Computed values

GaN, V(Ga)-Fe(Ga) associate, charge -2, spin 3, about C1 symmetry, nucleus: Ga with 4 N at 1.86 to 1.98 Å, 3.13 Å from the atom with the most spin, mean of 2 alike
functional: DD-PBE0 on HSE06 geometries
⁶⁹Ga nuclear quadrupole coupling eQV_zz/h: -24.0 MHz
spin-up minus spin-down electron count in the atom's Voronoi cell: 0.023 electrons